monoclinic ordered AlP₀.₆As₀.₄ [C2], neutral point defect V(P) (site 2 of 2), 30 atoms/cell by PBEsol -> total spin magnetic moment of the cell 1 Bohr magnetons, largest local spin magnetic moment μ_spin 0.062 Bohr magnetons
(010)-oriented orthorhombic ReUB₄ surface [Cmmm], thickness t = 4.6 Å by MS1 -> mean density of states in a window of roughly ±0.2 eV centred on E_F 0.745 states/eV per atom
tetragonal Ga₃ZnAu₄Y₂ [P4̄m2], neutral point defect V(Ga) (5-fold site), 30 atoms/cell by PBEsol -> mean density of states in a window of roughly ±0.4 eV centred on E_F 0.504 states/eV per atom
hexagonal BiSnPt₂ [P6̄m2] by r²SCAN -> volume 21.6 A^3/atom
tetragonal NaRbSe [P4/nmm] by HSE06 -> computed electronic band gap 2.89 eV
orthorhombic Ti₂NiO₅ [Cmcm] by rigid-ion Morse (force field) (remark: doubtful: it relaxed to a cell whose proportions differ from the given one's by over 8%; without LO-TO splitting) -> top zone-centre optical mode 870 1/cm
Pd7SiAl8 [Fd-3m], far pair by PBEsol -> mean density of states in a window of roughly ±0.4 eV centred on E_F 0.275 states/eV per atom
rhombohedral In₃Se₄ [R3̄m] by LDA -> mean density of states in a window of roughly ±0.4 eV centred on E_F 0.182 states/eV per atom